DFT-r2SCAN gives VCo2Ni in R-3m (remark: doubtful) a mean atomic volume of 10.9 Å3/atom.
DFT-HSE06 predicts that Mg$_4$Ba$_4$AsP$_3$O$_2$ in Amm2 has a mean atomic volume of 22.6 Å3/atom.